First-principles data

Task: estimate the r2SCAN result for the (C_Al–Ge_Al) defect complex in alpha-Al2O3 (q = +2, point group C3).
Answer: average distance between the defect C atom and 3 neighboring O atoms 1.299 Å and total spin magnetic moment 0 μ_B